Computed values

BeHg4MgS6 (Cm) by HSE06 → effective mass of electrons 0.17 m_e
Fe2CoB2 (P4/mbm) by SevenNet-0 (machine-learned potential) (remark: doubtful: it relaxed to a cell whose proportions differ from the given one's by over 8%) → bulk modulus B_0 255 GPa
C4Ta3V (Pm-3m), under uniaxial strain of -0.8% in the [001] direction by AM05 → electronic DOS in a window of about ±0.2 eV centered on the Fermi energy 0.438 states/eV per atom
Br2Cl2I2Rb2Te (C2/m), -4.5% strain along [010], no Poisson relaxation by GW (G0W0@PBEsol) → theoretical E_g (direct) 3.429 eV
Mo3Ti (R-3m), biaxial ε_∥ = +3%, (11-20) plane by optB88-vdW → electronic DOS in a window of about ±0.2 eV centered on the Fermi energy 0.806 states/eV per atom, ⟨v_F⟩ 5.359 10⁵ m/s
AuCNb2 (P63/mmc), biaxial ε_∥ = +3%, (11-20) plane by LDA → electronic DOS in a window of about ±0.2 eV centered on the Fermi energy 0.547 states/eV per atom
RbGaHf2O6 (P4/mmm), +1.5% biaxial strain in the (110) plane by PBEsol → average in-plane stress (σ_xx + σ_yy)/2 (tensile > 0) 4.701 GPa
Cs2NaP (P63/mmc) by PBEsol (remark: without LO-TO splitting) → maximum zone-center phonon frequency (no LO-TO splitting) 181 1/cm
EuGaPb (P63/mmc) by SevenNet-0 (machine-learned potential) → enthalpy of formation -0.45 eV atom⁻¹
Mn2N (Pbcn), no spin by HSE06 → theoretical bandgap energy 0.00 eV
In3S6Sc (R32), ordered, space group R32, 50% unlike pairs by vdW-DF-cx → effective mass of electrons 0.14 m_e
Cs2O6RbRh (Fm-3m), +2% (001) biaxial strain, out-of-plane dimension fixed by SevenNet-0 (machine-learned potential) → elastic strain energy 2.600 meV atom⁻¹, average in-plane stress (σ_xx + σ_yy)/2 (tensile > 0) 0.901 GPa
CoLaSn4 (Cmcm) by r2SCAN → electronic DOS in a window of about ±0.4 eV centered on the Fermi energy 0.578 states/eV per atom
Au2PdY4Zn (R-3m), under uniaxial strain of -1% in the [11-20] direction by HSE06 → electronic DOS in a window of about ±0.2 eV centered on the Fermi energy 0.443 states/eV per atom
AsBi5Ga5In (P3m1) by PET-MAD-S 1.6 (machine-learned potential) → bulk modulus B_0 45 GPa
VPtGe (P21/m) by SevenNet-l3i5 (machine-learned potential) (remark: doubtful: it relaxed to a cell whose proportions differ from the given one's by over 8%; without LO-TO splitting) → maximum zone-center phonon frequency (no LO-TO splitting) 274 1/cm
Ga4Nb3Ti (Pmm2), biaxial ε_∥ = +2%, (001) plane by PBEsol → theoretical bandgap energy 0.00 eV
Mn2V (Fd-3m) by LDA (VWN) → electronic DOS in a window of about ±0.2 eV centered on the Fermi energy 1.755 states/eV per atom
Au2BCoMg (P4/mmm), lattice fixed to that of MgCoCu2B by HSE06 → theoretical bandgap energy 0.00 eV
AgZnGaS3 (Cm), +2% biaxial strain in the (001) plane by r2SCANh → theoretical bandgap energy 1.78 eV
CoReS4 (Cmmm) by PBEsol+DMFT → largest paramagnetic-state d-shell local moment at long times 0.185 μB, maximum instantaneous local moment of a d shell 1.371 μB, effective mass enhancement 1.083
IrCo2RuSi4 (Pmmm) by PBEsol → enthalpy of formation -0.47 eV atom⁻¹
PtTa2 (I4/mcm) by HSEsol → theoretical bandgap energy 0.00 eV
Pb5Se5SnTe (P3m1) by r2SCAN (remark: doubtful) → cell length c 21.53 Å
Ag3Cu4Rh (P2/m) by SevenNet-0 (machine-learned potential) → polycrystalline shear modulus in the Voigt-Reuss-Hill approximation 32.64 GPa, Young's modulus E in the Hill approximation 89.81 GPa, Poisson's ratio (Voigt–Reuss–Hill average) 0.376, longitudinal sound speed in the polycrystalline material 4.124 km s⁻¹, transverse elastic wave velocity in the polycrystal 1.839 km s⁻¹, Debye temperature from elastic constants 252.5 K
Ga5Al3P8 (Amm2) by SOGGA → atomic volume 20.1 Å³/atom
AlCLi (P63/mmc) by PET-OMAD-S (machine-learned potential) → atomic volume 11.8 Å³/atom
FeIr3 (Pm-3m), biaxial ε_∥ = +2.25%, (111) plane by PBEsol+DMFT (remark: doubtful: differences from other cells or methods may come from unequal k-meshes, smearings or other settings) → largest paramagnetic-state d-shell local moment at long times 1.161 μB, maximum instantaneous local moment of a d shell 2.174 μB, effective mass enhancement 1.613
Al5Ge4Rh2Y6Zn (Amm2) by HSE06 → theoretical bandgap energy 0.00 eV
AlRu3SnY (P6/mmm) by MS2 (remark: doubtful: it includes the strain energy of another functional's geometry) → enthalpy of formation -0.24 eV atom⁻¹
C5Sn4Ti (P3m1) by r2SCAN+rVV10 → atomic volume 15.5 Å³/atom
kagome FeGe by MACE-MPA-0 (machine-learned potential) → enthalpy of formation -0.13 eV atom⁻¹